At the r²SCAN+rVV10 level, O6 Pb3 Sn1 [R3̄] (+2% strain along [112̄0], no Poisson relaxation) shows an elastic strain energy of 3.595 meV/atom and an axial stress under uniaxial loading (tensile positive) of 3.992 GPa. According to r²SCAN+SOC, Rb2LiBi [Cmcm] (+2% biaxial strain in the (001) plane, other dimensions held) has an elastic strain energy of 2.861 meV/atom and an average in-plane stress (tensile positive) of 0.523 GPa. At the PET-MAD-S 1.6 (machine-learned potential) level, Cr1 Mo1 Ta4 Ti4 [P1̄] ((001)-plane biaxial strain: -1.2%) shows an elastic strain energy of 3.191 meV/atom and an average in-plane stress (tensile positive) of -2.586 GPa. At the DFT-LDA level, S2 Te1 Zn3 [I4̄m2] (uniaxial strain ∥ [001]: -1.5%) shows an elastic strain energy of 0.740 meV/atom and an axial stress under uniaxial loading (tensile positive) of -0.720 GPa. According to r2SCAN meta-GGA, Mo3 O12 W1 [Cm] ((001)-plane biaxial strain: +2.4%) has an elastic strain energy of 4.953 meV/atom. According to vdW-DF, RuIn3 [P42/mnm] (+1.6% uniaxial strain along [110]) has an elastic strain energy of 1.982 meV/atom and an axial stress under uniaxial loading (tensile positive) of 1.600 GPa. At the r2SCAN meta-GGA level, CsKNaSb [P-3m1] (-4.5% uniaxial strain along [11-20]) shows an elastic strain energy of 7.080 meV/atom and an axial stress under uniaxial loading (tensile positive) of -1.230 GPa. At the MACE-MPA-0+D3(BJ) (machine-learned potential) level, Ca3 Mg1 O4 [Cmmm] (uniaxial strain ∥ [001]: -1.6%) shows an elastic strain energy of 2.012 meV/atom and an axial stress under uniaxial loading (tensile positive) of -3.225 GPa. According to PET-OMat-S (machine-learned potential), Hg1 Pb1 Se2 [P4̄m2] ((110)-plane biaxial strain: +2%) has an elastic strain energy of 1.695 meV/atom and an average in-plane stress (tensile positive) of 0.348 GPa. According to MACE-MPA-0 (machine-learned potential), Cu3Au-type TiIr₃ ((111)-plane biaxial strain: -1%) has an elastic strain energy of 6.256 meV/atom and an average in-plane stress (tensile positive) of -7.043 GPa. At the r²SCAN+D3(BJ) level, SnS2 [Fd-3m] (+5.4% shear strain between [001] and [110]) shows an elastic strain energy of 8.560 meV/atom and a shear component of the stress tensor of 2.197 GPa. According to r2SCAN meta-GGA, Mg1 O2 Zn1 [P4/nmm] ((001) in-plane biaxial strain of -3%, no out-of-plane cell relaxation) has an elastic strain energy of 24.80 meV/atom and an average in-plane stress (tensile positive) of -15.02 GPa.